1. HgCdO₂ (C2/m, no. 12), (100) facet: r2SCAN+rVV10 specific surface energy 0.75 J m⁻²
2. barium superoxide (C2/c, no. 15), (010) facet: r2SCAN+rVV10 specific surface energy 0.41 J m⁻²
3. ScHf3 (Cmcm), (001) surface: r2SCAN specific surface energy 1.86 J m⁻²
4. MoCr₃ (Cmcm, no. 63), (112) facet: r2SCAN specific surface energy 2.93 J m⁻²
5. Y3RuO6 (R-3), (0001) surface: r2SCAN specific surface energy 1.24 J m⁻²
6. Nb2Cr2C3 (R-3m), (10-14) surface: r2SCAN specific surface energy 2.05 J m⁻²
7. Mn₅Fe₂ (C2/c, no. 15), (201) facet: r2SCAN specific surface energy 1.92 J m⁻²
8. BaPdGa (P2₁3, no. 198), (110) facet: r2SCAN specific surface energy 0.68 J m⁻²